Computed values

## Cs₂NiBrCl₅ [No. 107]
PET-OMat-S (machine-learned potential) results
shear modulus (Hill average): 4.15 GPa
Young's modulus (Hill average): 11.09 GPa
elastic constant C11: 18.87 GPa
elastic constant C12: 6.06 GPa
elastic constant C13: 8.56 GPa
elastic constant C33: 17.29 GPa

## Pd₄Ni [No. 139]
EAM (force field) results
shear modulus (Hill average): 49.39 GPa
Young's modulus (Hill average): 135.7 GPa
elastic constant C11: 261.4 GPa
elastic constant C12: 119.2 GPa
elastic constant C13: 160.6 GPa
elastic constant C33: 206.1 GPa

## Hf₂CoRh [No. 123]
PET-OMat-S (machine-learned potential) results
shear modulus (Hill average): 46.31 GPa
Young's modulus (Hill average): 126.9 GPa
elastic constant C11: 205.1 GPa
elastic constant C12: 127.0 GPa
elastic constant C13: 142.0 GPa
elastic constant C33: 237.2 GPa

## Hg₃S₂Se [No. 160]
PBEsol results
shear modulus (Hill average): 14.97 GPa
Young's modulus (Hill average): 41.27 GPa
elastic constant C11: 77.99 GPa
elastic constant C12: 49.54 GPa
elastic constant C13: 41.08 GPa
elastic constant C33: 89.40 GPa

## KNiO₆I [No. 149]
PBEsol results
shear modulus (Hill average): 30.42 GPa
Young's modulus (Hill average): 77.82 GPa
elastic constant C11: 175.8 GPa
elastic constant C12: 70.39 GPa
elastic constant C13: 21.67 GPa

## PtLi₅ [No. 12]
SevenNet-0 (machine-learned potential) results
shear modulus (Hill average): 8.96 GPa
Young's modulus (Hill average): 24.04 GPa
Poisson's ratio (Hill average): 0.342
longitudinal speed of sound in a polycrystal: 3.124 km/s
transverse speed of sound in a polycrystal: 1.531 km/s
elastic Debye temperature: 200.5 K

## GeSi₄C₅ [No. 156], keeping the SnSi₄C₅ lattice
PBEsol results
shear modulus (Hill average): 164.0 GPa
Young's modulus (Hill average): 367.6 GPa
elastic constant C11: 407.5 GPa
elastic constant C12: 60.23 GPa
elastic constant C13: 21.94 GPa

## CuSbN2 [I-42d]
r²SCAN results
shear modulus (Hill average): 41.90 GPa
Young's modulus (Hill average): 114.3 GPa
elastic constant C11: 163.6 GPa
elastic constant C12: 120.9 GPa
elastic constant C13: 123.9 GPa
elastic constant C33: 201.5 GPa

## Hf₅Ga₃ [No. 123]
PET-OMat-S (machine-learned potential) results
remark: doubtful: it relaxed to a cell whose proportions differ from the given one's by over 8%
shear modulus (Hill average): 27.68 GPa
Young's modulus (Hill average): 76.64 GPa
elastic constant C11: 128.1 GPa
elastic constant C12: 100.0 GPa
elastic constant C13: 106.1 GPa
elastic constant C33: 116.5 GPa

## Ti₃Ir₂NiGa₂Al [No. 38]
SevenNet-0 (machine-learned potential) results
shear modulus (Hill average): 29.53 GPa
Young's modulus (Hill average): 82.81 GPa
Poisson's ratio (Hill average): 0.402
longitudinal speed of sound in a polycrystal: 4.390 km/s
transverse speed of sound in a polycrystal: 1.774 km/s
elastic Debye temperature: 243.5 K

## La₅TiSe₄ [No. 87]
PET-OMat-S (machine-learned potential) results
shear modulus (Hill average): 19.78 GPa
Young's modulus (Hill average): 52.93 GPa
elastic constant C11: 93.95 GPa
elastic constant C12: 36.37 GPa
elastic constant C13: 27.21 GPa
elastic constant C33: 122.2 GPa

## MgLu₂HfO₆ [No. 146]
SevenNet-l3i5 (machine-learned potential) results
shear modulus (Hill average): 70.33 GPa
Young's modulus (Hill average): 181.4 GPa
elastic constant C11: 271.9 GPa
elastic constant C12: 127.4 GPa
elastic constant C13: 85.04 GPa
elastic constant C33: 190.0 GPa

## SrY₄Ag₅ [No. 123]
PET-OMat-S (machine-learned potential) results
shear modulus (Hill average): 23.87 GPa
Young's modulus (Hill average): 62.41 GPa
elastic constant C11: 81.73 GPa
elastic constant C12: 38.50 GPa
elastic constant C13: 40.97 GPa
elastic constant C33: 81.78 GPa

## Ru₂MoAl₇Co [No. 8]
PET-OMat-S (machine-learned potential) results
shear modulus (Hill average): 61.03 GPa
Young's modulus (Hill average): 161.0 GPa
Poisson's ratio (Hill average): 0.319
longitudinal speed of sound in a polycrystal: 6.291 km/s
transverse speed of sound in a polycrystal: 3.244 km/s
elastic Debye temperature: 446.4 K

## InSc7N8 [R-3m]
SevenNet-0 (machine-learned potential) results
shear modulus (Hill average): 92.25 GPa
Young's modulus (Hill average): 235.2 GPa
elastic constant C11: 311.4 GPa
elastic constant C12: 116.9 GPa
elastic constant C13: 101.1 GPa
elastic constant C33: 305.0 GPa

## Pt₃CoGe₄ [No. 6]
PET-OMat-S (machine-learned potential) results
shear modulus (Hill average): 52.22 GPa
Young's modulus (Hill average): 139.4 GPa
Poisson's ratio (Hill average): 0.335
longitudinal speed of sound in a polycrystal: 4.157 km/s
transverse speed of sound in a polycrystal: 2.071 km/s
elastic Debye temperature: 274.9 K